SnSSe (P3m1), P3m1 order with 20% unlike pairs / rev-vdW-DF2 / formation enthalpy: -0.42 eV per atom
ordered MoS₀.₅Se₁.₅, 2D sheet / HSE06@PBE (remark: doubtful) / E_vac − E_VBM: 5.37 eV
15R-carborundum, -0.75% biaxial strain in the (0001) plane / GFN1-xTB (tight binding) / harmonic mean of the directional hole effective masses: 1.009 m0 / E_strain: 1.999 meV/atom / average in-plane normal stress (+ tensile, − compressive): -3.809 GPa; vs expt.: unstrained SiC (phase not stated): hole mass = 1 m_e
ordered InP₀.₂As₀.₆Sb₀.₂ (No. 160) / PBEsol / Voigt–Reuss–Hill shear modulus: 24.55 GPa / VRH Young's modulus: 63.95 GPa / elastic stiffness c11: 90.65 GPa / elastic stiffness c12: 38.68 GPa / elastic stiffness c13: 31.64 GPa / elastic stiffness c33: 100.0 GPa